With r2SCAN+rVV10, we obtain for the reaction C2H4(g) → C2H4* (addition to dangling bonds; one C atom bonds to the bare site) at a bare C atom on otherwise H-covered (000-1) surface of 4H-SiC (a neighbouring C bears H, 0.98 nm² cell) a transition-state interatomic distance of the C–C bond made in the reaction of 2.32 Å and a lower bound on the size of the imaginary frequency along the reaction coordinate at the TS of 260 cm-1.